Relaxed structures from a DFT study of the O vacancy at the threading screw (c-type) dislocation in ZnO (P63mc)

They can include metastable forms and reference structures, such as a clean host or a free molecule. Learned potentials proposed many of the starting structures, and made any amorphous part.

The defect in the dipole's cell (O335Zn336, charge +2), relaxed in r2SCAN:
671
Lattice="17.7143 -19.567 2.6031 20.9673 19.567 -2.603 0 0 10.4225" pbc="T T T"
O 27.649 12.123 -1.49
O 18.057 12.095 -1.402
O 16.484 14.859 -1.41
O 21.236 12.128 -1.27
O 24.447 12.131 -1.3
O 19.619 14.962 -1.164
Zn 14.754 10.229 -1.068
O 22.836 14.956 -1.113
Zn 16.398 7.47 -0.864
Zn 27.705 10.248 -0.903
Zn 16.397 12.957 -0.857
O 21.211 17.772 -0.855
Zn 18.014 10.218 -0.797
Zn 19.621 7.427 -0.669
Zn 26.099 7.441 -0.749
Zn 21.236 10.245 -0.678
Zn 24.472 10.251 -0.711
Zn 19.618 13.052 -0.651
Zn 26.092 13.05 -0.71
Zn 18.002 4.644 -0.585
Zn 22.86 7.446 -0.628
Zn 22.851 13.049 -0.602
Zn 21.249 4.648 -0.466
Zn 24.505 4.65 -0.491
Zn 17.991 15.852 -0.548
Zn 21.231 15.846 -0.415
Zn 19.648 1.873 -0.231
Zn 22.907 1.871 -0.198
O 5.11 4.66 -0.13
O 31.947 1.764 -0.025
Zn 1.84 0.92 0.074
Zn 5.092 0.905 0.073
Zn 37.238 0.93 0.125
O 8.295 4.776 0.067
Zn 14.614 -0.889 0.175
Zn 24.497 -0.874 0.182
Zn 8.296 0.857 0.17
Zn 33.812 0.946 0.228
O 9.761 2.125 0.152
O 33.929 4.579 0.233
Zn 27.762 -0.762 0.364
O 9.988 7.459 0.407
Zn 16.35 -3.664 0.51
Zn 6.714 3.672 0.48
Zn 26.053 -3.637 0.6
O 11.646 4.642 0.588
O 11.594 10.26 0.566
O 30.966 -4.607 0.741
Zn 11.537 1.539 0.733
Zn 13.134 -3.587 0.848
O 30.764 4.625 0.762
Zn 8.271 6.576 0.841
O 13.213 7.459 0.776
Zn 9.821 3.919 0.905
O 14.809 10.262 0.913
Zn 27.624 -6.519 0.956
Zn 29.201 -3.784 1.046
Zn 32.399 3.525 0.953
O 29.243 7.445 0.953
O 8.275 -4.609 1.079
Zn 30.977 -1.606 1.105
O 13.449 1.987 1.066
O 14.838 4.689 1.125
O 16.429 7.459 1.115
O 27.633 10.247 1.075
O 16.414 13.067 1.116
Zn 11.565 -6.492 1.236
O 32.803 -1.999 1.201
O 9.95 -1.708 1.181
Zn 11.533 6.514 1.204
O 26.032 7.441 1.228
O 18.027 10.259 1.18
Zn 30.857 -6.531 1.345
O 27.636 4.615 1.256
O 19.622 7.426 1.309
O 21.224 10.269 1.302
O 24.431 10.275 1.267
O 19.617 13.102 1.328
O 26.035 13.097 1.271
Zn 9.953 -9.317 1.389
O 5.093 -4.611 1.392
O 18.003 4.602 1.396
Zn 30.916 6.494 1.386
O 22.833 7.441 1.352
Zn 13.134 9.32 1.379
O 22.823 13.093 1.377
O 17.998 15.926 1.433
Zn 9.971 -3.685 1.494
O 21.228 4.61 1.514
O 24.453 4.614 1.492
Zn 14.741 12.111 1.548
Zn 8.35 -6.504 1.609
O 6.701 -1.803 1.562
O 29.287 1.732 1.569
Zn 13.147 3.818 1.639
Zn 14.754 6.574 1.644
Zn 29.305 9.323 1.556
O 21.212 15.903 1.564
O 3.483 -1.801 1.722
O 35.707 -1.764 1.68
O 16.365 1.764 1.653
O 26.076 1.804 1.718
Zn 16.371 9.33 1.698
Zn 27.666 12.092 1.748
Zn 32.535 -3.912 1.755
O 19.609 1.8 1.751
O 22.854 1.805 1.785
Zn 29.312 3.759 1.773
Zn 27.692 6.533 1.758
Zn 26.065 9.321 1.817
Zn 18.001 12.105 1.832
Zn 16.387 14.886 1.836
Zn 17.977 6.508 1.898
Zn 19.61 9.305 1.889
Zn 22.839 9.326 1.934
Zn 24.453 12.13 1.932
Zn 6.755 -3.733 1.989
Zn 16.338 3.715 1.984
Zn 21.222 6.518 2.018
Zn 24.458 6.529 1.984
Zn 21.218 12.122 1.963
O 17.942 -0.996 2.08
O 21.227 -0.98 2.089
O 1.84 0.993 2.058
O 5.113 0.994 2.062
O 37.232 1.005 2.107
Zn 26.09 3.753 2.133
Zn 19.593 14.924 2.072
Zn 22.833 14.917 2.119
Zn 3.506 -3.726 2.158
O 14.575 -1.051 2.21
O 24.513 -0.976 2.163
Zn 11.059 -0.642 2.242
O 8.341 1.021 2.171
O 33.833 1.095 2.239
Zn 19.589 3.728 2.181
Zn 22.839 3.735 2.221
O 27.812 -1.02 2.337
Zn 8.257 -0.918 2.254
Zn 34.113 -0.864 2.343
Zn 14.638 0.954 2.272
O 19.558 -14.912 2.419
O 19.585 -3.754 2.364
O 22.847 -3.744 2.401
Zn 5.117 -0.947 2.42
Zn 17.968 0.943 2.45
Zn 21.21 17.7 2.381
O 16.267 -14.93 2.519
O 16.328 -3.757 2.489
Zn 1.882 -0.936 2.471
Zn 37.335 -0.928 2.486
Zn 30.399 0.587 2.522
Zn 21.216 0.951 2.503
Zn 24.452 0.97 2.534
Zn 27.594 0.952 2.497
O 6.738 3.764 2.471
O 17.937 -12.14 2.616
O 21.196 -12.116 2.584
O 19.577 -9.328 2.626
O 17.961 -6.536 2.599
O 21.207 -6.523 2.552
O 26.098 -3.736 2.58
O 24.42 -12.072 2.706
O 16.332 -9.356 2.744
O 22.817 -9.299 2.663
O 24.462 -6.517 2.666
O 11.539 1.124 2.677
O 14.674 -12.153 2.813
O 14.722 -6.577 2.804
O 13.081 -3.798 2.835
Zn 16.301 -1.81 2.842
Zn 19.577 -1.831 2.798
Zn 22.837 -1.823 2.837
Zn 3.482 1.837 2.782
O 8.338 6.57 2.817
O 26.074 -9.319 2.856
O 27.69 -6.534 2.933
Zn 6.705 1.831 2.891
Zn 35.624 1.84 2.884
O 32.391 3.767 2.942
O 9.943 3.854 2.857
Zn 17.944 -15.868 2.994
Zn 21.189 -15.877 2.972
O 13.094 -9.328 3.014
O 29.292 -3.765 3.014
Zn 26.081 -1.813 2.99
O 30.942 -1.177 2.987
O 11.456 -12.13 3.144
Zn 17.973 -4.629 3.111
Zn 21.199 -4.623 3.066
Zn 5.087 4.637 3.09
Zn 14.691 -15.894 3.172
Zn 19.581 -13.079 3.165
Zn 22.801 -13.078 3.211
Zn 19.591 -7.446 3.217
O 11.49 -6.507 3.215
Zn 24.421 -4.621 3.177
Zn 9.811 1.92 3.196
O 11.595 6.492 3.188
Zn 16.347 -13.092 3.276
Zn 17.982 -10.281 3.286
Zn 21.195 -10.26 3.25
Zn 16.385 -7.474 3.336
Zn 22.804 -7.426 3.255
O 30.92 -6.499 3.323
Zn 14.776 -4.676 3.305
Zn 24.396 -10.23 3.374
O 9.882 -9.313 3.367
Zn 26.01 -7.454 3.445
Zn 13.197 -1.935 3.395
Zn 8.245 4.679 3.372
Zn 34.097 4.661 3.408
O 30.848 6.508 3.367
O 13.198 9.285 3.36
Zn 13.114 -13.12 3.537
Zn 14.753 -10.284 3.476
Zn 27.581 -4.667 3.477
O 9.766 -3.83 3.464
Zn 29.18 -1.888 3.508
O 29.246 9.317 3.536
O 14.808 12.092 3.528
Zn 27.633 -10.25 3.636
Zn 13.164 -7.453 3.637
O 8.249 -6.543 3.589
Zn 32.523 1.941 3.557
O 13.142 3.582 3.608
O 14.79 6.453 3.619
Zn 9.916 7.433 3.625
O 32.527 -3.689 3.697
O 29.148 3.842 3.72
O 27.614 6.555 3.737
O 16.413 9.277 3.677
O 27.627 12.116 3.727
Zn 11.55 -10.267 3.8
Zn 29.236 -7.45 3.768
Zn 11.544 -4.618 3.804
Zn 11.471 4.629 3.841
O 26.023 9.329 3.796
Zn 11.527 10.228 3.8
O 18.039 12.093 3.808
O 16.444 14.891 3.813
O 18.01 6.458 3.877
O 19.633 9.281 3.867
O 22.832 9.309 3.914
O 21.226 12.131 3.943
O 24.435 12.151 3.911
Zn 9.95 -7.449 4.008
Zn 30.818 -4.662 3.959
O 6.674 -3.641 3.979
O 11.35 -1.373 3.954
O 16.381 3.642 3.963
Zn 30.93 4.654 3.996
O 21.23 6.476 3.996
O 24.433 6.486 3.964
Zn 13.118 7.42 4.024
O 3.459 -3.665 4.138
O 26.045 3.668 4.12
Zn 14.748 10.209 4.145
O 19.605 14.958 4.056
O 22.829 14.966 4.1
O 8.176 -0.786 4.236
O 30.716 1.288 4.215
O 19.608 3.672 4.16
O 22.832 3.675 4.2
Zn 29.311 7.464 4.169
Zn 9.558 -2.133 4.332
Zn 32.41 -1.837 4.346
O 34.068 -0.79 4.333
O 14.622 0.84 4.273
Zn 12.776 1.72 4.325
Zn 14.691 4.597 4.317
Zn 16.353 7.414 4.344
Zn 27.688 10.244 4.318
Zn 16.376 12.982 4.322
Zn 8.272 -4.753 4.359
O 5.053 -0.867 4.4
O 17.954 0.889 4.427
Zn 17.99 10.21 4.406
O 21.19 17.773 4.363
O 1.845 -0.877 4.451
O 37.296 -0.874 4.463
O 27.572 0.841 4.458
O 21.213 0.896 4.482
O 24.441 0.896 4.512
Zn 27.621 4.789 4.535
Zn 19.592 7.426 4.538
Zn 26.046 7.496 4.473
Zn 21.217 10.248 4.534
Zn 24.447 10.275 4.503
Zn 26.082 13.067 4.504
Zn 5.101 -4.644 4.618
Zn 28.984 2.168 4.621
Zn 17.945 4.629 4.629
Zn 22.83 7.458 4.585
Zn 19.601 13.045 4.559
Zn 22.838 13.06 4.612
Zn 21.205 4.654 4.744
Zn 24.441 4.673 4.718
Zn 17.97 15.837 4.671
O 16.359 -1.875 4.831
O 19.609 -1.873 4.78
O 22.87 -1.871 4.818
Zn 16.25 1.849 4.784
O 3.515 1.887 4.765
Zn 21.219 15.848 4.797
Zn 6.673 -1.862 4.882
Zn 35.658 -1.863 4.89
O 6.811 1.872 4.877
O 35.711 1.905 4.864
O 17.933 -15.8 4.974
O 21.196 -15.807 4.953
O 21.228 -4.644 5.047
Zn 3.469 -1.869 4.962
O 26.154 -1.86 4.975
Zn 19.563 1.874 4.973
Zn 22.81 1.888 5.03
Zn 26.014 1.924 5.045
O 14.672 -15.795 5.148
O 19.584 -13.03 5.143
O 17.971 -4.649 5.092
O 10.14 1.89 5.127
O 5.147 4.656 5.074
O 22.825 -13.022 5.192
O 21.212 -10.23 5.23
O 19.597 -7.441 5.197
O 22.844 -7.425 5.234
O 24.49 -4.638 5.16
O 16.329 -13.034 5.254
O 17.977 -10.256 5.264
O 16.377 -7.488 5.314
O 14.791 -4.769 5.285
Zn 17.984 -0.89 5.302
Zn 21.22 -0.896 5.317
Zn 1.891 0.916 5.289
Zn 5.145 0.904 5.292
Zn 37.345 0.915 5.328
O 8.406 4.659 5.343
Zn 17.939 -17.72 5.401
O 24.446 -10.219 5.352
O 26.078 -7.45 5.424
O 13.325 -2.12 5.372
Zn 24.459 -0.881 5.378
Zn 14.783 -0.846 5.388
Zn 8.488 0.895 5.375
O 34.116 4.773 5.388
O 13.089 -13.017 5.512
O 14.72 -10.241 5.455
O 27.705 -4.667 5.454
O 29.399 -1.869 5.49
Zn 34.197 0.884 5.504
O 32.722 2.146 5.498
O 27.691 -10.252 5.615
O 13.097 -7.452 5.62
Zn 19.596 -3.676 5.598
Zn 22.824 -3.676 5.635
Zn 27.674 -0.79 5.584
O 10.006 7.451 5.606
Zn 19.577 -14.934 5.65
O 29.313 -7.466 5.749
Zn 16.365 -3.662 5.701
Zn 6.739 3.67 5.711
Zn 16.344 -14.936 5.758
Zn 17.98 -12.134 5.849
Zn 21.193 -12.115 5.816
O 11.49 -10.252 5.781
Zn 17.987 -6.483 5.824
Zn 21.202 -6.479 5.786
O 11.442 -4.635 5.802
Zn 26.04 -3.655 5.827
O 11.638 4.641 5.814
O 11.598 10.257 5.78
Zn 19.591 -9.3 5.857
Zn 22.8 -9.286 5.901
Zn 24.426 -6.48 5.899
O 30.926 -4.687 5.938
Zn 14.764 -12.119 6.032
Zn 24.388 -12.098 5.953
Zn 16.39 -9.337 5.976
O 9.874 -7.452 5.991
Zn 11.552 -1.537 5.951
O 30.841 4.681 5.984
Zn 8.329 6.495 6.037
O 13.203 7.439 6.001
Zn 26.024 -9.318 6.091
Zn 14.81 -6.573 6.055
Zn 13.264 -3.916 6.123
Zn 9.956 3.587 6.053
O 14.805 10.246 6.124
Zn 13.164 -9.317 6.242
Zn 27.632 -6.529 6.164
Zn 29.231 -3.75 6.212
Zn 31.045 1.43 6.168
O 29.24 7.481 6.153
O 8.25 -4.682 6.335
O 9.642 -1.98 6.277
Zn 32.637 3.922 6.294
O 14.817 4.606 6.29
O 16.413 7.43 6.321
O 27.645 10.293 6.297
O 16.432 13.002 6.303
Zn 11.564 -12.114 6.385
Zn 11.552 -6.512 6.418
O 32.48 -1.895 6.387
O 13.139 1.71 6.398
Zn 11.52 6.486 6.444
O 18.029 10.229 6.384
O 27.652 4.687 6.508
O 19.626 7.421 6.518
O 26.035 7.472 6.452
O 21.227 10.272 6.514
O 24.433 10.29 6.482
O 19.615 13.103 6.541
O 26.048 13.116 6.483
Zn 9.954 -9.316 6.598
Zn 30.845 -6.562 6.575
O 5.087 -4.594 6.599
Zn 30.742 -1.11 6.625
O 29.191 1.99 6.559
O 18.005 4.608 6.613
Zn 30.923 6.567 6.581
O 22.838 7.445 6.565
Zn 13.133 9.301 6.592
O 22.828 13.102 6.59
Zn 13.119 3.684 6.706
O 21.239 4.611 6.725
O 24.467 4.616 6.698
O 17.984 15.944 6.668
Zn 32.463 -3.815 6.803
O 16.394 1.808 6.782
Zn 14.742 6.498 6.818
Zn 29.311 9.356 6.769
Zn 14.741 12.091 6.753
O 21.219 15.911 6.776
Zn 8.335 -6.569 6.857
Zn 9.94 -3.814 6.851
O 3.479 -1.79 6.944
O 6.724 -1.755 6.856
O 35.638 -1.796 6.879
Zn 16.366 9.302 6.9
O 19.619 1.808 6.956
O 22.876 1.811 7.011
O 26.153 1.799 7.013
Zn 29.355 3.87 7.034
Zn 27.699 6.598 7.009
Zn 26.076 9.358 7.037
Zn 18.022 12.065 7.044
Zn 16.45 14.771 7.038
Zn 17.977 6.513 7.108
Zn 19.618 9.297 7.1
Zn 22.845 9.331 7.146
Zn 24.467 12.148 7.144
Zn 6.751 -3.707 7.191
Zn 16.339 3.737 7.207
Zn 21.228 6.518 7.23
Zn 24.465 6.534 7.197
Zn 21.225 12.127 7.173
O 17.969 -0.982 7.291
O 21.23 -0.971 7.3
O 1.866 0.995 7.273
O 5.148 1.009 7.277
O 37.277 1 7.315
Zn 26.112 3.762 7.346
Zn 19.603 14.927 7.28
Zn 22.848 14.929 7.329
O 17.972 -17.672 7.382
Zn 3.501 -3.717 7.377
O 14.74 -1.013 7.391
O 24.482 -0.96 7.361
O 8.518 1.063 7.41
Zn 19.597 3.734 7.388
Zn 22.853 3.742 7.441
Zn 33.961 -0.973 7.487
Zn 8.448 -0.945 7.476
Zn 12.034 0.641 7.46
Zn 14.836 0.924 7.473
O 34.067 0.958 7.48
O 19.592 -14.907 7.631
O 19.602 -3.745 7.579
O 22.858 -3.737 7.616
Zn 5.118 -0.931 7.646
O 27.741 -0.906 7.565
Zn 17.98 0.959 7.648
Zn 21.239 17.714 7.585
O 16.332 -14.905 7.737
O 16.346 -3.753 7.692
Zn 1.865 -0.934 7.683
Zn 37.276 -0.937 7.658
Zn 21.229 0.96 7.714
Zn 24.501 0.985 7.747
Zn 27.893 1.111 7.739
O 6.757 3.767 7.69
O 17.969 -12.125 7.828
O 21.222 -12.118 7.796
O 19.596 -9.325 7.838
O 17.978 -6.532 7.807
O 21.223 -6.525 7.766
O 26.115 -3.698 7.812
O 31.062 0.313 7.81
O 24.466 -12.111 7.93
O 22.841 -9.31 7.88
O 24.475 -6.509 7.88
O 11.544 -1.119 7.9
O 14.74 -12.078 8.013
O 16.361 -9.33 7.955
O 14.748 -6.56 8.032
Zn 19.593 -1.823 8.018
Zn 3.509 1.844 7.991
Zn 6.787 1.818 8.041
O 10.007 3.806 8.041
O 8.358 6.583 8.012
O 26.087 -9.317 8.07
O 27.707 -6.517 8.144
O 13.142 -3.846 8.076
Zn 16.375 -1.822 8.115
Zn 22.83 -1.816 8.057
Zn 17.983 -15.87 8.211
Zn 21.219 -15.875 8.182
O 13.108 -9.302 8.223
O 29.352 -3.689 8.202
Zn 26.033 -1.766 8.203
Zn 35.688 1.804 8.175
O 32.424 3.627 8.228
Zn 17.993 -4.628 8.313
Zn 21.213 -4.625 8.277
Zn 5.106 4.633 8.312
Zn 14.751 -15.88 8.374
Zn 19.603 -13.077 8.379
Zn 22.823 -13.084 8.429
O 11.492 -12.085 8.369
Zn 19.604 -7.445 8.429
O 11.489 -6.485 8.402
Zn 24.437 -4.613 8.388
Zn 13.272 -1.916 8.42
Zn 32.448 1.64 8.446
O 11.595 6.51 8.424
Zn 16.375 -13.071 8.484
Zn 17.999 -10.272 8.502
Zn 21.211 -10.262 8.463
Zn 22.821 -7.433 8.466
Zn 8.308 4.678 8.51
Zn 24.421 -10.257 8.583
O 9.886 -9.277 8.579
Zn 16.411 -7.46 8.565
O 30.918 -6.488 8.558
Zn 14.838 -4.674 8.591
Zn 28.987 -1.86 8.632
Zn 9.892 1.94 8.6
O 30.849 6.458 8.564
O 13.2 9.314 8.571
Zn 14.78 -10.23 8.698
Zn 26.024 -7.449 8.654
Zn 27.62 -4.646 8.655
O 13.329 3.837 8.676
Zn 34.117 4.58 8.681
O 29.254 9.289 8.748
O 14.818 12.115 8.734
Zn 13.195 -12.99 8.779
Zn 27.638 -10.265 8.848
Zn 13.168 -7.428 8.839
O 8.297 -6.447 8.833
O 32.574 -3.778 8.814
O 9.943 -3.578 8.821
O 14.842 6.547 8.799
Zn 9.917 7.446 8.846
O 16.429 9.319 8.88
Zn 11.559 -10.219 9.017
Zn 29.238 -7.456 8.984
O 29.316 3.54 9.012
Zn 11.546 4.615 9.012
O 27.673 6.451 8.982
O 26.051 9.293 9.013
Zn 11.528 10.249 9.009
Zn 11.612 -4.627 9.056
O 18.031 6.472 9.09
O 19.647 9.281 9.079
O 22.847 9.299 9.124
Zn 9.967 -7.418 9.241
Zn 30.832 -4.644 9.171
O 6.707 -3.633 9.169
O 11.745 1.391 9.164
O 16.425 3.647 9.197
Zn 30.981 4.616 9.201
O 21.252 6.471 9.208
O 24.46 6.467 9.173
Zn 13.138 7.443 9.215
O 26.101 3.652 9.32
O 3.481 -3.66 9.355
O 19.649 3.67 9.368
O 22.878 3.67 9.418
Zn 29.334 7.44 9.4
Zn 8.393 -4.595 9.529
Zn 10.294 -1.717 9.533
O 8.46 -0.827 9.477
O 34.143 -0.768 9.531
O 14.926 0.793 9.455
Zn 13.541 2.138 9.546
Zn 6.737 -7.412 9.559
O 5.136 -0.875 9.623
O 37.344 -0.841 9.645
O 18.058 0.878 9.628
Zn 14.823 4.754 9.572
Zn 33.02 -2.236 9.73
O 1.88 -0.875 9.662
O 21.288 0.892 9.694
O 24.567 0.894 9.725
O 27.961 0.909 9.718
Zn 27.778 4.62 9.703
Zn 5.142 -4.621 9.831
O 19.603 -1.87 10.001
O 22.9 -1.859 10.04
Zn 6.833 -1.84 9.987
O 3.466 1.887 9.973
O 6.723 1.887 10.03
Zn 29.74 1.872 10.031
O 16.294 -1.862 10.101
Zn 35.756 -1.816 10.121
Zn 16.43 1.866 10.103
O 17.948 -15.805 10.193
O 21.21 -15.799 10.163
Zn 3.522 -1.857 10.162
O 26.222 -1.824 10.186
Zn 26.229 1.876 10.15
O 35.505 1.854 10.166
O 17.948 -4.645 10.298
O 21.225 -4.638 10.258
O 14.685 -15.837 10.365
O 19.58 -13.023 10.358
O 22.828 -13.023 10.407
O 21.208 -10.226 10.442
O 19.584 -7.434 10.41
O 22.842 -7.418 10.445
O 24.5 -4.624 10.369
O 12.965 -1.883 10.351
O 16.323 -13.037 10.466
O 17.959 -10.242 10.481
O 16.336 -7.453 10.542
O 29.45 -1.894 10.513
Zn 17.958 -0.895 10.519
Zn 21.228 -0.9 10.53
Zn 17.963 -17.728 10.622
O 24.446 -10.216 10.559
O 26.078 -7.442 10.632
O 14.687 -4.654 10.561
O 27.715 -4.66 10.634
O 14.708 -10.256 10.678
O 13.087 -13.088 10.758
O 27.695 -10.239 10.828
O 13.081 -7.452 10.819
Zn 19.585 -3.68 10.807
Zn 22.827 -3.673 10.844
Zn 19.588 -14.929 10.861
Zn 16.348 -14.942 10.955
Zn 21.196 -12.113 11.026
O 11.487 -10.268 10.995
O 29.317 -7.437 10.964
Zn 17.974 -6.478 11.044
Zn 21.197 -6.476 10.996
O 11.454 -4.641 11.029
Zn 17.972 -12.126 11.059
Zn 24.402 -12.101 11.15
Zn 19.584 -9.297 11.069
Zn 22.801 -9.283 11.107
Zn 24.425 -6.47 11.108
Zn 16.368 -9.314 11.19
O 9.886 -7.448 11.218
Zn 14.756 -12.135 11.258
Zn 26.021 -9.312 11.298
Zn 14.754 -6.496 11.252
Zn 13.156 -9.309 11.458
Zn 11.559 -12.134 11.589
O 17.896 -17.68 12.607
